Simulation summary

| compound | space group | functional | result | experiment |
|---|---|---|---|---|
| In2MnNa2O6 | C2/m, monoclinic | r²SCAN+U shifted to the HSE06 gap | refractive index at long wavelengths 1.98; electronic permittivity 3.91; refractive index at 589 nm 2.05; birefringence at long wavelengths 0.193; birefringence at 589 nm 0.227; Abbe number 18 | - |
| Cl6CrRb3 | R-3c, rhombohedral | r²SCAN+U+rVV10 shifted to the HSE06 gap | refractive index at long wavelengths 1.66; electronic permittivity 2.75; refractive index at 589 nm 1.69; birefringence at long wavelengths 0.007; birefringence at 589 nm 0.007; Abbe number 30 | - |
| AcFeHfO5 | C2/c, monoclinic | r²SCAN+U shifted to the HSE06 gap | refractive index at long wavelengths 1.98; electronic permittivity 3.91; refractive index at 589 nm 2.02; birefringence at long wavelengths 0.075; birefringence at 589 nm 0.084; Abbe number 32 | - |
| C13H21NO2 | P-1, triclinic | r²SCAN+rVV10 shifted to the HSE06 gap | refractive index at long wavelengths 1.65; electronic permittivity 2.72; refractive index at 589 nm 1.67; birefringence at long wavelengths 0.162; birefringence at 589 nm 0.179; Abbe number 39 | - |
| AgInTeSe | Cc | r²SCAN+rVV10 shifted to the HSE06 gap | refractive index at long wavelengths 2.90; electronic permittivity 8.44; refractive index at 589 nm 3.25; birefringence at long wavelengths 0.015; birefringence at 589 nm 0.044; onset of direct absorption at 1 per μm 1.06 eV | - |
| Sr3CoRuO6 | C2/c | r²SCAN+U shifted to the HSE06 gap | refractive index at long wavelengths 2.10; electronic permittivity 4.41; refractive index at 589 nm 2.24; birefringence at long wavelengths 0.141; birefringence at 589 nm 0.250; onset of direct absorption at 1 per μm 2.25 eV | - |
| dysprosium oxysulfate | C2/c, monoclinic | r²SCAN shifted to the HSE06 gap | refractive index at long wavelengths 1.85; electronic permittivity 3.43; refractive index at 589 nm 1.87; birefringence at long wavelengths 0.052; birefringence at 589 nm 0.056; Abbe number 62 | - |
| BaCo5La4O15 | P-1, triclinic | r²SCAN+U shifted to the HSE06 gap | refractive index at long wavelengths 2.72; electronic permittivity 7.38; refractive index at 589 nm 3.28; birefringence at long wavelengths 0.112; birefringence at 589 nm 0.646; onset of direct absorption at 1 per μm 1.55 eV | - |
| NpO6Rb2Sr2 | C2/m, monoclinic | r²SCAN shifted to the HSE06 gap | refractive index at long wavelengths 1.75; electronic permittivity 3.06; refractive index at 589 nm 1.78; birefringence at long wavelengths 0.075; birefringence at 589 nm 0.081; Abbe number 38 | - |
| Ag2Cl6KSc | R3, rhombohedral | r²SCAN+rVV10 shifted to the HSE06 gap | refractive index at long wavelengths 1.82; electronic permittivity 3.32; refractive index at 589 nm 1.86; birefringence at long wavelengths 0.003; birefringence at 589 nm 0.003; Abbe number 28 | - |
| HgO6OsSr2 | R3, rhombohedral | r²SCAN shifted to the HSE06 gap | refractive index at long wavelengths 2.61; electronic permittivity 6.80; refractive index at 589 nm 1.64; birefringence at long wavelengths 0.791; birefringence at 589 nm 0.649; onset of direct absorption at 1 per μm 1.44 eV | - |
| La2CdGeO6 | R-3 | r²SCAN shifted to the HSE06 gap | refractive index at long wavelengths 2.06; electronic permittivity 4.26; refractive index at 589 nm 2.11; birefringence at long wavelengths 0.070; birefringence at 589 nm 0.074; Abbe number 37 | - |
| Br2INd | C2/m, monoclinic | r²SCAN+rVV10 shifted to the HSE06 gap | refractive index at long wavelengths 1.93; electronic permittivity 3.74; refractive index at 589 nm 2.00; birefringence at long wavelengths 0.069; birefringence at 589 nm 0.086; Abbe number 20 | - |
| Rb5CmO4 | Pmmn, orthorhombic | r²SCAN+rVV10 shifted to the HSE06 gap | refractive index at long wavelengths 1.73; electronic permittivity 3.00; refractive index at 589 nm 1.77; birefringence at long wavelengths 0.021; birefringence at 589 nm 0.026; onset of direct absorption at 1 per μm 3.45 eV | - |
| Bi2InMgO6 | R3, rhombohedral | r²SCAN shifted to the HSE06 gap | refractive index at long wavelengths 2.51; electronic permittivity 6.30; refractive index at 589 nm 2.59; birefringence at long wavelengths 0.137; birefringence at 589 nm 0.395; onset of direct absorption at 1 per μm 1.14 eV | - |
| CrO12P3Ti | P1, triclinic | r²SCAN+U shifted to the HSE06 gap | refractive index at long wavelengths 2.53; electronic permittivity 6.39; refractive index at 589 nm 1.34; birefringence at long wavelengths 0.417; birefringence at 589 nm 0.064; onset of direct absorption at 1 per μm 1.08 eV | - |
| PuRbSe3Sn | P21/m, monoclinic | r²SCAN+rVV10 shifted to the HSE06 gap | refractive index at long wavelengths 2.52; electronic permittivity 6.36; refractive index at 589 nm 2.78; birefringence at long wavelengths 0.442; birefringence at 589 nm 0.742; onset of direct absorption at 1 per μm 1.81 eV | - |
| Ba3BiKO6 | R-3c, rhombohedral | r²SCAN shifted to the HSE06 gap | refractive index at long wavelengths 1.97; electronic permittivity 3.86; refractive index at 589 nm 2.03; birefringence at long wavelengths 0.014; birefringence at 589 nm 0.019; Abbe number 21 | - |
| BiCl6MnNa | P-31c, trigonal | r²SCAN+U+rVV10 shifted to the HSE06 gap | refractive index at long wavelengths 1.90; electronic permittivity 3.62; refractive index at 589 nm 1.96; birefringence at long wavelengths 0.057; birefringence at 589 nm 0.064; Abbe number 24 | - |
| cobalt antimony sulfide | Pca21, orthorhombic | r²SCAN shifted to the HSE06 gap | refractive index at long wavelengths 4.13; electronic permittivity 17.0; refractive index at 589 nm 5.53; birefringence at long wavelengths 0.096; birefringence at 589 nm 0.520; onset of direct absorption at 1 per μm 1.57 eV | - |
| AgF4Li2 | C2/c, monoclinic | r²SCAN shifted to the HSE06 gap | refractive index at long wavelengths 1.63; electronic permittivity 2.65; refractive index at 589 nm 1.69; birefringence at long wavelengths 0.230; birefringence at 589 nm 0.296; Abbe number 10 | - |
| ClIInRb | R3m, rhombohedral | r²SCAN+rVV10 shifted to the HSE06 gap | refractive index at long wavelengths 1.99; electronic permittivity 3.97; refractive index at 589 nm 2.09; birefringence at long wavelengths 0.049; birefringence at 589 nm 0.058; Abbe number 14 | - |
| AlF5Mg | C2/c, monoclinic | r²SCAN shifted to the HSE06 gap | refractive index at long wavelengths 1.37; electronic permittivity 1.87; refractive index at 589 nm 1.37; birefringence at long wavelengths 0.010; birefringence at 589 nm 0.011; Abbe number 140 | - |
| Ag3Cl8Cu | C2/m, monoclinic | r²SCAN+rVV10 shifted to the HSE06 gap | refractive index at long wavelengths 2.76; electronic permittivity 7.64; birefringence at long wavelengths 1.542; birefringence at 589 nm 1.543; onset of direct absorption at 1 per μm 1.53 eV; calculated onset above band gap 0.05 eV | - |
| NaBi2Cl7 | P-1 | r²SCAN shifted to the HSE06 gap+SOC | refractive index at long wavelengths 2.09; electronic permittivity 4.36; refractive index at 589 nm 2.20; birefringence at long wavelengths 0.031; birefringence at 589 nm 0.039; Abbe number 13 | - |
| CoCs2S4V | Fddd, orthorhombic | r²SCAN+rVV10 shifted to the HSE06 gap | refractive index at long wavelengths 2.30; electronic permittivity 5.31; refractive index at 589 nm 2.31; birefringence at long wavelengths 0.575; birefringence at 589 nm 0.505; onset of direct absorption at 1 per μm 1.66 eV | - |
| C17H14O5S | P-1, triclinic | r²SCAN+rVV10 shifted to the HSE06 gap | refractive index at long wavelengths 1.78; electronic permittivity 3.17; refractive index at 589 nm 1.84; birefringence at long wavelengths 0.385; birefringence at 589 nm 0.461; Abbe number 16 | - |
| titanium(III) oxide | C2/m, monoclinic | r²SCAN+U shifted to the HSE06 gap | refractive index at long wavelengths 2.27; electronic permittivity 5.15; refractive index at 589 nm 2.47; birefringence at long wavelengths 0.078; birefringence at 589 nm 0.126; onset of direct absorption at 1 per μm 2.16 eV | Ti2O3 (R-3c): electronic permittivity = 27.7 (along c, IR reflectance oscillator fit) |
| C14H26Cl4Hg2N2O4P2S2 | P-1 | r²SCAN+rVV10 shifted to the HSE06 gap | refractive index at long wavelengths 1.77; electronic permittivity 3.15; refractive index at 589 nm 1.82; birefringence at long wavelengths 0.174; birefringence at 589 nm 0.205; Abbe number 24 | - |
| B2O5Ra2 | P-1, triclinic | r²SCAN shifted to the HSE06 gap | refractive index at long wavelengths 1.70; electronic permittivity 2.89; refractive index at 589 nm 1.72; birefringence at long wavelengths 0.060; birefringence at 589 nm 0.063; Abbe number 58 | - |
| FIrSe2 | P3m1, trigonal | r²SCAN shifted to the HSE06 gap+SOC | refractive index at long wavelengths 3.02; electronic permittivity 9.10; refractive index at 589 nm 3.67; birefringence at long wavelengths 0.672; birefringence at 589 nm 1.095; onset of direct absorption at 1 per μm 2.22 eV | - |
| BiNaO6Si2 | C2/c, monoclinic | r²SCAN shifted to the HSE06 gap | refractive index at long wavelengths 1.80; electronic permittivity 3.24; refractive index at 589 nm 1.83; birefringence at long wavelengths 0.085; birefringence at 589 nm 0.092; Abbe number 40 | - |